crystal	symmetry	functional	remark	highest zone-center phonon frequency [cm⁻¹]
hexagonal auric fluoride (AuF$_{3}$)	P6$_{3}$22, no. 182	PBEsol+D3(BJ)	without LO-TO splitting	511